First-principles data

TaN (P-6m2), dissolved Fe, rich limits set by the pure elements or spontaneous vacancies, ignoring other compounds / PBEsol on r2SCAN geometries (remark: the same calculation in r2SCAN missed its lab check; may not be converged with the cell's size; this route is in doubt) / equilibrium activation energy for diffusion by the N vacancy mechanism, relative to its most stable site (Ta-rich limit): 7.40 eV / equilibrium activation energy Q for diffusion via N vacancies in the N-rich limit, measured from its lowest-energy site: 15.40 eV